TiVO4 [Cmmm], (010) surface, 13.0 Å film by DFT-PBEsol -> γ_surf 0.40 J/m^2
trigonal Sn2GeSeTe2(11-20) slab [#156], 8.7 Å thick film by DFT-PBE -> γ_surf 0.19 J/m^2